Computed values

zinc-blende GaAs, Ta replacing Ga, q = 0, S = 1, ~T_d by PBEsol on HSE06 geometries => total net spin on arsenic atoms 0.34 electrons, total net spin on gallium atoms 0.34 electrons, total net spin on tantalum atoms 1.32 electrons